Computed values

Calculations on Mn2Sc2CSi2 (C2/m, monoclinic) (ferromagnetic) with r2SCAN yield a density of states within about 0.2 eV of the Fermi level of 0.494 states/eV per atom, a spin polarisation near the Fermi level of 1.05 % and a largest spin moment on one atom of 1.681 μB.
With PET-OMat-S (machine-learned potential), we obtain for ZrNi2Hg3 (P6/mmm) a volume of 18.9 Å³/atom.
Calculations on C6HF5O (Cc, monoclinic) (under uniaxial strain of -3% in the [100] direction, other dimensions fixed) with HSE06+D3(BJ) yield a mean electron mass of 0.63 m_e.
Calculations on Al2Cr3NbC2 (P3m1, trigonal) with SCAN (remark: doubtful: it includes the strain energy of another functional's geometry) yield an energy of formation of -0.14 eV/atom.
Calculations on PdAg2F3Br (Amm2, orthorhombic) with PBEsol+DMFT yield a largest lasting moment of a d shell in the paramagnet of 0.051 μB and a largest instantaneous moment of a d shell of 0.810 μB.
With PBEsol, we obtain for ZnRb2Po2 (Ibam, orthorhombic) a calculated band gap of 1.23 eV.
Calculations on InCdRbI4Br2 (C2, monoclinic) (-0.75% (001) biaxial strain) with PET-MAD-S 1.6 (machine-learned potential) yield a volume of 42.1 Å³/atom.
Calculations on Ag2CoSc3 (P4/mmm, tetragonal) (+2.25% (001) biaxial strain) with LDA yield a density of states within about 0.2 eV of the Fermi level of 0.909 states/eV per atom and a largest spin moment on one atom of 0.000 μB.
With PBEsol, we obtain for Na5H4F (R-3m, rhombohedral) a hole mass (harmonic mean over directions) of 2.103 m_e.
Calculations on InHCl2 (P2_1/m, monoclinic) with rev-vdW-DF2 yield a volume of 26.2 Å³/atom.
With LDA, we obtain for Li4BaAs2 (R-3m, rhombohedral) a mean electron mass of 0.39 m_e.
Calculations on ZnHgMg2SeTe3 (P1, triclinic) with PBEsol yield an energy of formation of -0.60 eV/atom.